According to transition-state theory on HSE06-D3(BJ)//r2SCAN+rVV10, the reaction O-Si(OEt)3* + O3 → O-Si(OEt)2(OCHMe-OOOH)* (oxidant's insertion; following O-H* + Si(OEt)4 → O-Si(OEt)3* + EtOH; the grafted Si is bonded to one O of the surface) on α-cristobalite SiO2(101) with 4.9 single silanols per nm² (1.63 nm² cell) (remark: not checked against measurements; one determinant describes ozone poorly) has a log10 k<sub>ads</sub>→TS (k in s⁻¹) at 300 °C of 7.3 and a log10 k<sub>ads</sub>→TS (k in s⁻¹) at 400 °C of 7.9.